First-principles data

InGaZnO4 (amorphous), Ga atom (bonded to 5 O; 3.37 Å from the defect) at an O vacancy holding two H (charge +2; as one H on metal and a hydroxyl; the missing O was bonded to 3 In and 1 Zn; nearest metals In at 2.0 Å, In at 2.3 Å, In at 2.4 Å, Zn at 2.4 Å and Zn at 3.0 Å) by HSE06 on r2SCAN geometries (remark: such values missed their lab check; a learned potential made the glass) -> quadrupole coupling C_Q of ⁷¹Ga -23.3 MHz
the reaction TiHCl3* + H* → TiCl3* + H2* on Al-terminated γ-TiAl(110) by RPBE//rev-vdW-DF2 (remark: the saddle is only one stage's, and another may be higher; DFT didn't follow the whole path) -> activation barrier from the separately adsorbed reactants 1.38 eV
hexagonal NiMg2, geometry optimized at the r²SCAN level by hybrid DFT (HSE06) -> ballistic conductance per area (across the (0001) plane) 0.622 ×10¹⁵ S/m², ballistic conductance per area (across the (10-10) plane) 0.498 ×10¹⁵ S/m², ballistic conductance per area (across the (11-20) plane) 0.498 ×10¹⁵ S/m², ballistic conductance per area (across the (10-11) plane) 0.513 ×10¹⁵ S/m²
SnO2:Br (P42/mnm, 2.08% of the O sublattice, [Br] = 1.1×10²¹ cm⁻³), periodic array of neutral dopants, at the undoped r2SCAN lattice, site symmetry m, no spin-orbit coupling by LAK on r2SCAN geometries (remark: the same calculation in HSE06 missed its lab check; another form is close in energy, and other methods may prefer it) -> calculated change in the band gap on doping (between the host-like band edges) 0.025 eV
the gas-phase oxidative addition IrCp(CO) + HI → IrHCpI(CO) by collision theory for hard spheres 5 Å across (remark: not checked against measurements; no saddle was found, and the real rate may be far lower; needs a change of spin, so may be far slower; may be far slower at low pressure) -> log10 of an upper bound on the rate constant in cm³ molecule⁻¹ s⁻¹ (100 °C, singlet path, high-pressure limit) -9.6, log10 of an upper bound on the rate constant in cm³ molecule⁻¹ s⁻¹ (200 °C, singlet path, high-pressure limit) -9.6, log10 of an upper bound on the rate constant in cm³ molecule⁻¹ s⁻¹ (300 °C, singlet path, high-pressure limit) -9.5, log10 of an upper bound on the rate constant in cm³ molecule⁻¹ s⁻¹ (400 °C, singlet path, high-pressure limit) -9.5
the gas-phase reaction BH2(NCO) → BH2 + NCO by ωB97M-V//PBE0-D3(BJ) (remark: not checked against measurements) -> bond dissociation enthalpy at 298 K 579.5 kJ/mol, Gibbs energy of reaction at 298 K and 1 bar 536 kJ/mol, Gibbs energy of reaction at 500 K and 1 bar 506 kJ/mol, Gibbs energy of reaction at 700 K and 1 bar 475 kJ/mol
gas-phase ion-pair formation e⁻ + AlMe2(NCO) → AlMe2⁺ + NCO⁻ + e⁻ by B2GP-PLYP-D3(BJ)//ωB97X-D3(BJ) (remark: not checked against measurements) -> thermochemical threshold energy at 0 K 8.07 eV
CCHCHCHCC on Ir(111) by optB88-vdW//rev-vdW-DF2 (remark: the same calculation in rev-vdW-DF2 missed its lab check) -> formation energy (against CH4(g) and H2(g)) 6.34 eV
the gas-phase ligand exchange Ir(EtCp)(chd) + AlH3 → IrH(chd) + AlH2(EtCp), chd: 1,3-cyclohexadiene by PBE0-D3(BJ)//ωB97X-D3(BJ) (remark: not checked against measurements) -> reaction enthalpy at 298 K 154.5 kJ/mol
SiH3Br adsorbed on Si-terminated Mo5Si3(110) by detailed balance with unit sticking on RPBE//rev-vdW-DF2 (remark: the same calculation in rev-vdW-DF2 missed its lab check on binding energies) -> log10 of the desorption rate constant in s⁻¹ (200 °C) 11.0, log10 of the desorption rate constant in s⁻¹ (300 °C) 11.9, log10 of the desorption rate constant in s⁻¹ (400 °C) 12.6
substitutional Cl at the O site in a-InGaZnO with In:Ga:Zn = 3:2:1, O site with d(O–Ga) = 1.89 Å, d(O–Zn) = 1.94 Å and d(O–In) = 2.18, 2.49 Å in the defect-free cell, εF at CBM, μ = ½E(Cl2) and ½E(O2) by DFT (r2SCAN) (remark: a learned potential made the glass; not checked against measurements; one site in one model) -> formation energy (charge +1) 1.78 eV
gas-phase oxidative addition MoCp2 + H2O → MoHCp2(OH) by r2SCAN-D4//ωB97X-D3(BJ) (remark: the same calculation in ωB97M-V missed its lab check on activation energies) -> activation enthalpy at 298 K (from separated reactants, triplet path) 111.7 kJ/mol
scandium–lutetium neutral-atom pair in isolation, lowest electronic state found, relative to the separated-atom limit by scalar-relativistic ωB97M-V (remark: not checked against measurements) -> interaction energy (1.3 Å apart) 37.27 eV, interaction energy (1.4 Å apart) 24.78 eV, interaction energy (1.5 Å apart) 16.56 eV, interaction energy (1.6 Å apart) 10.99 eV, interaction energy (1.8 Å apart) 4.517 eV, interaction energy (2 Å apart) 1.905 eV
clean GaAs(001)-β2(2×4), neutral Be atom on Ga's site, 2.55 nm² cell by r2SCAN+rVV10 (remark: this method missed its lab check; a carrier lies partly on the slab's underside; may include the trapping of the dopant's carrier) -> segregation energy from the sixth atomic layer to the second atomic layer (a fourfold site) (negative if favourable) 0.43 eV, segregation energy from the sixth atomic layer to the second atomic layer (a threefold site) (negative if favourable) 0.00 eV, segregation energy from the sixth atomic layer to the fourth atomic layer (negative if favourable) -0.03 eV
surface reaction SiF2N(CH3)2_ads → N(CH3)2_ads + SiF2_ads on CoSi2(111), Si termination by r2SCAN+rVV10//rev-vdW-DF2 (remark: not checked against measurements) -> reaction energy (each species adsorbed separately) 0.53 eV
clean W(110) surface, C atom (in CO; bonded to O, and to 3 W of the surface) of reacted tricarbonyl(2,3-dimethylbutadiene)ruthenium (split into C8H10O2Ru (on W) and CO (on W)), coverage = 0.88/nm2 by RPBE ΔSCF on r2SCAN+rVV10 geometries (remark: its lab check passed, but had no case like this; other products may be lower) -> core-level C 1s binding energy (from the Fermi level, calibrated to one measured line) 285.17 eV
Al–N(CH3)2 bond cleavage in Al(N(CH3)2)2Cl* giving Al(N(CH3)2)Cl* + N(CH3)2* on the Al termination of Al3Ta(110) by rev-vdW-DF2 (remark: this method puts whole depositions too far uphill) -> reaction energy (each species adsorbed separately) 0.39 eV
gas-phase reaction Zn(N(CH3)2)(C2H5) → ZnH(N(CH3)2) + C2H4 by rev-vdW-DF2//PBE0-D3(BJ) (remark: the same calculation in ωB97M-V missed its lab check on main-group barriers) -> activation enthalpy at 298 K (one step) 187.5 kJ/mol
bare Mo(110), Mo(CO)6 adsorbed on a full inhibitor layer of 1-octanethiol (bound by OctSH → C8H17S* + ½ H2; 5.9 per nm²), less one molecule per cell,, 1.54 nm² cell by optB88-vdW//r2SCAN+rVV10 (remark: not checked against measurements; the reference layer relaxed to a lower form) -> molecular adsorption energy (negative if bound) -0.48 eV
wurtzite AlN with La on 33.3% of the cation sites, (0001) film at -2% biaxial strain, one quasi-random Al32La16N48 cell, single domain by r2SCAN+rVV10 (remark: this method missed its lab check) -> piezoelectric constant d33,f of a clamped film (along its normal) 3.10 pm/V
a-In–Ga–Zn–O with cation ratio In:Ga:Zn = 1:3:2, Ga atom (bonded to 4 O; 3.42 Å from the defect) at interstitial H (charge -1; as H on metal; nearest metals In at 1.8 Å, Zn at 2.0 Å, In at 2.8 Å, Ga at 2.9 Å and Zn at 3.2 Å) by LAK on r2SCAN geometries (remark: such values missed their lab check; a learned potential made the glass; usually not the lowest form at this charge) -> quadrupole coupling C_Q of ⁷¹Ga 13.0 MHz
OH-terminated α-cristobalite SiO2(101) bearing 4.9 single Si–OH groups per square nanometer, C atom (in C16H41HfN4; bonded to 2 H, N and C; one of 8 alike) of reacted Hf(NEt2)4 (turned into C16H41HfN4 (with H from the slab, on O)), coverage = 0.61/nm2 by r2SCAN ΔSCF on r2SCAN+rVV10 geometries (remark: its lab check passed, but had no case like this; other products may be lower) -> core-level C 1s binding energy (from the vacuum level of the adsorbate-free surface, calibrated to one measured line) 290.39 eV
Σ31 (651)[-111] symmetric tilt grain boundary in CsCl-type RhAl by DFT (r2SCAN) -> shortest Al-Al distance 2.71 Å, shortest Al-Rh distance 2.40 Å, shortest Rh-Rh distance 2.78 Å
reaction Hacac* → acac* + H* on Ni/Si-terminated NiSi(111), Hacac: acetylacetone (enol), acac: acetylacetonate by optB88-vdW//rev-vdW-DF2 (remark: not checked against measurements) -> reaction energy (each species adsorbed separately) -1.21 eV
amorphous Al2O3 with 7.2 OH/nm², reaction [C5H7O2]* + Mo(NtBu)2(NMe2)2 → NMe2* + [C5H7O2]Mo(NtBu)2(NMe2)* (Mo(NtBu)2(NMe2)2 = bis(tert-butylimido)bis(dimethylamido)molybdenum) at a full inhibitor layer of acetylacetone (enol) (bound by Hacac + OH* → C5H7O2* + H2O; 3.6 per nm²), less one molecule per cell,, 1.11 nm² supercell by r2SCAN+rVV10 (remark: one patch of a glass that a learned potential made; the slab has a lower form) -> reacting Mo-O distance at the transition state 3.66 Å, reacting N-Al distance at the transition state 2.56 Å, reacting Mo-N distance at the transition state 2.09 Å, reacting O-Al distance at the transition state 1.88 Å
AlNi (Pm-3m, cubic), isolated 0.72 nm thick (100) slab, 5-atomic-layer slab, Al termination on both surfaces, ordered F overlayer adsorbed on the upper one at a coverage of 6.1 atoms/nm², 300 K, current ∥ [011] by DFT (r2SCAN) (remark: not checked against measurements) -> ballistic conductance per width (Fermi level shifted by -0.2 eV) 8.83 G₀/nm, ballistic conductance per width (Fermi level shifted by -0.1 eV) 7.79 G₀/nm, ballistic conductance per width (Fermi level shifted by +0.1 eV) 8.89 G₀/nm, ballistic conductance per width (Fermi level shifted by +0.2 eV) 9.24 G₀/nm
clean InP(001)-(2×4) in the mixed-dimer model, reaction CBr4(g) → CBr3* + Br* (dissociative adsorption; CBr3 goes to the In atom and Br to the P atom) at the two atoms of one dimer (bare In and bare P), 2.77 nm² surface cell by transition-state theory on HSE06-D3(BJ)//r2SCAN+rVV10 (remark: r2SCAN+rVV10 missed its lab check on barriers) -> log10 of the rate of crossing the barrier in s⁻¹ (from the gas at 1 Torr, per free site, 400 °C) 0.9, log10 of the rate of crossing the barrier in s⁻¹ (from the gas at 1 Torr, per free site, 550 °C) 1.0, log10 of the rate of crossing the barrier in s⁻¹ (from the gas at 1 Torr, per free site, 700 °C) 1.1, log10 of the rate constant of crossing the barrier in s⁻¹ (from the adsorbed state, 400 °C) 6.5, log10 of the rate constant of crossing the barrier in s⁻¹ (from the adsorbed state, 550 °C) 7.6, log10 of the rate constant of crossing the barrier in s⁻¹ (from the adsorbed state, 700 °C) 8.3
gaseous Zr(NMe2)3, name: tris(dimethylamido)zirconium by B2GP-PLYP-D3(BJ)//ωB97X-D3(BJ) (remark: not checked against measurements; more diffuse functions might bind the anion more) -> adiabatic electron affinity 0.21 eV, anion vertical detachment energy 0.19 eV
the reaction WCl6* + SiCl3* → WCl5* + SiCl4* on Si-terminated tetragonal WSi2(112) by rev-vdW-DF2 (remark: a lower path, on which other bonds change too, may exist; a much lower path may exist; DFT didn't follow the whole path; further bonds break past the saddle) -> W-Cl distance in the transition state (breaking bond) 2.41 Å, Cl-Si distance in the transition state (forming bond) 2.81 Å, magnitude of the transition state's imaginary frequency (rigid slab) 160 cm-1, net Bader charge on the adsorbate in the transition state -1.60 e, zero-point correction to the forward barrier -0.02 eV
In-Zn-O in the amorphous phase (In:Zn at. ratio 1:3), 81 O atoms, pristine, quenched model 1 by r2SCAN with semicore states (remark: such values missed their lab check; a learned potential made the glass) -> mean size of the quadrupole coupling C_Q of ¹⁷O (over all) 2.57 MHz, mean size of the quadrupole coupling C_Q of ¹⁷O (over the 7 bonded to 3 metals) 3.73 MHz, mean size of the quadrupole coupling C_Q of ¹⁷O (over the 73 bonded to 4 metals) 2.47 MHz
In-Zn-O in the amorphous phase (In:Zn at. ratio 1:2), Zn atom (bonded to 4 O; 3.78 Å from the defect) at interstitial H (charge -1; as H on metal; nearest metals Zn at 1.7 Å, Zn at 1.8 Å, In at 2.1 Å, Zn at 3.1 Å and Zn at 3.7 Å) by LAK on r2SCAN geometries (remark: such values missed their lab check; a learned potential made the glass; usually not the lowest form at this charge) -> quadrupole coupling C_Q of ⁶⁷Zn -13.1 MHz
prereaction complex for the ligand exchange ScCl3(g) + Al(CH3)3(g) → Sc(CH3)Cl2(g) + Al(CH3)2Cl(g), spin-zero state by ωB97X-D3(BJ) -> Al-Cl distance (bond that the reaction forms) 5.30 Å, Al-Cl Mayer bond order (bond that the reaction forms) 0.00